Formula	Space group	System	Theory	Remark	Result
β-nickel monoaluminide	-	neutral nickel vacancy defect, Ni-rich regime	DFT-r2SCAN	-	E<sub>form</sub> 1.04 eV
BaInGaF6	P3m1	F vacancy, site 3d at 0.51 0.49 0.9	DFT-HSE06	-	transition level (+/-) above E<sub>v</sub> 2.51 eV; transition level (+/-) below E<sub>c</sub> 2.30 eV
Ba<sub>9</sub>In<sub>4</sub> (100) surface	I4/m	top layer In, then Ba	DFT-r2SCAN	-	electron work function 2.47 eV
SrZnPF	P4/nmm	strontium vacancy defect	DFT-HSE06	-	acceptor level (0/-) above E<sub>v</sub> 0.05 eV; acceptor level (0/-) below E<sub>c</sub> 1.66 eV; double acceptor level (-/2-) above E<sub>v</sub> 0.20 eV; double acceptor level (-/2-) below E<sub>c</sub> 1.51 eV
Ba<sub>5</sub>Hf<sub>4</sub>S<sub>13</sub>	I4/mmm	-	r2SCAN+rVV10	-	average volume per atom 25.4 Å³/atom
zinc-blende carborundum	-	beryllium replacing silicon, Δμ at the growth limit of lowest defect ΔH<sub>f</sub>	r2SCAN with HSE06 band edges	further charges may be stable	formation energy at the VBM for charge state -1 4.53 eV; formation energy at the VBM for charge state -2 5.96 eV
As2Te3O11	P-1	(010) surface, ending in O over Te, half a plane of O and As, from the bulk band edges	DFT-HSE06	-	ionization energy 7.22 eV
RbLiPbSe<sub>2</sub>	C2/m	-	r2SCAN+rVV10	-	energy above the convex hull 42 meV atom⁻¹; cohesive energy of the solid 3.25 eV atom⁻¹; crystallographic density D<sub>x</sub> 4.84 g/cm³; ΔH<sub>f</sub> (incl. SOC) -1.032 eV atom⁻¹